Computed values

non-crystalline InGaZnO$_{4}$ formed by cooling at 3 kelvin per picosecond, H atom (neighbours Ga at 1.68 Å (which has 2 O), In at 1.94 Å (5 O); nearest O at 2.69 and 2.74 Å) at an O vacancy holding one H (charge 0; as H on metal; the missing O was bonded to 2 In and 1 Ga; nearest metals Ga at 1.7 Å, In at 2.0 Å, In at 2.4 Å, Ga at 3.3 Å and Zn at 3.4 Å) by HSE06 on r2SCAN geometries (remark: not checked against measurements; a learned potential made the glass; it may ionize in a larger cell; this form is never the stable one in HSE06) -> isotropic part of the ¹H hyperfine tensor 42.9 MHz, ¹H hyperfine interaction along the principal axis of weakest coupling 36.3 MHz, ¹H hyperfine coupling tensor principal component (intermediate in magnitude) 37.3 MHz, largest-magnitude eigenvalue of the ¹H hyperfine matrix 55.0 MHz